Computed values

intermetallic Pd6CoNi2Sn3 [C2/m] was studied in GGA-PBEsol, where its total magnetic moment per atom equals 0.1 μ_B/atom.
Na2LiSbS4 [I-4] (keeping the Na2LiSbSe4 lattice) was studied in r²SCAN (remark: doubtful: it relaxed to a cell whose proportions differ from the given one's by over 8%), where its calculated energy gap equals 2.6 eV.
stannite Cu2CdSiTe4 [I-42m] (+2.4% biaxial strain in the (110) plane) was studied in r²SCAN, where its mean atomic volume equals 29 Å^3/atom.
Within r²SCAN+D3(BJ)-ATM, Sn2C3 [Imma] (remark: doubtful: the k-mesh, or the interpolation on it, may be too coarse) is found to have a N(E) within ~0.2 eV of EF of 0.324 states/eV per atom.
Within DFT-LDA, Al2SeS [P-6m2] is found to have a directional harmonic mean hole mass ⟨1/mh*⟩⁻¹ of 0.466 m0, a Voigt–Reuss–Hill shear modulus of 19.64 GPa, a Young's modulus (Voigt–Reuss–Hill average) of 49.36 GPa, a single-crystal elastic constant C11 of 108.3 GPa and a single-crystal elastic constant C12 of 28.17 GPa.
Within r²SCAN, Na2HgSiS3Se [Cm] (remark: doubtful) is found to have a directional harmonic mean hole mass ⟨1/mh*⟩⁻¹ of 1.160 m0.
intermetallic CaAuBi [P4/nmm] was studied in PET-OMat-S (machine-learned potential), where its formation energy equals -0.6 eV per atom.
α-CF4 [C2/c] (at 6 gigapascals) was studied in HSE06+D3, where its maximum distance from F to its first-shell neighbors equals 1.321 angstrom and its relative volume variation equals -24.78 %.
Within r²SCAN, Co3GaAl2In [C2/m] (-4.5% biaxial strain in the (001) plane, other dimensions held) is found to have a N(E) within ~0.2 eV of EF of 0.367 states/eV per atom, a DOS spin polarization near EF of 24.18 % and a highest spin moment of any atom of 0.488 μB.
NbGeC2 [P3m1] (+1% biaxial strain parallel to (0001)) was studied in GGA-PBEsol, where its mean atomic volume equals 13 Å^3/atom.
In experiments on unstrained CoO (NaCl type, Fm-3m), the ordered moment is 3.8 μB (for Co, extrapolated to 0 K). cubic CoO [Fm-3m] (+1.6% equibiaxial strain in (110), other strain components zero) was studied in DFT-LDA (remark: not the ground state), where its N(E) within ~0.2 eV of EF equals 2.064 states/eV per atom, its average Fermi velocity equals 1.478 10⁵ m/s, its DOS spin polarization near EF equals -67.94 % and its highest spin moment of any atom equals 2.253 μB.
intermetallic Fe5Co5PtNi [Imm2] was studied in GGA-PBEsol, where its lattice parameter a equals 3.909 angstrom, its lattice constant b equals 3.913 angstrom, its lattice constant c equals 17.75 angstrom, its ρ_calc equals 10.12 g/cm^3, its avg. NN distance rNN equals 2.414 angstrom and its min. Pt–1NN distance equals 2.549 angstrom.
the lanthanum copper oxide La2Cu2O5 [Pbam] (+1.6% biaxial strain parallel to (100)) was studied in r²SCAN, where its maximum distance from Cu to its first-shell neighbors equals 1.979 angstrom and its ε⊥ (normal to the (100) plane) equals -1.615 %.
intermetallic Mg2Pd5Ag3Au2 [Cm] was studied in HSE, where its N(E) within ~0.4 eV of EF equals 0.252 states/eV per atom.
Experiment gives VPt3 (phase not stated) at ambient pressure an ordered moment of 1 μB (for V, 1.7 K, atomically ordered). intermetallic VPt3 [Pm-3m] (at 3 gigapascals) was studied in v2-sregTM, where its N(E) within ~0.2 eV of EF equals 0.947 states/eV per atom, its DOS spin polarization near EF equals 67.74 % and its highest spin moment of any atom equals 1.431 μB.
Within r²SCAN, intermetallic Pt4NiGa [Cmmm] (antiferromagnetic order between adjacent (110) planes) is found to have a N(E) within ~0.4 eV of EF of 0.675 states/eV per atom and a highest spin moment of any atom of 0.785 μB.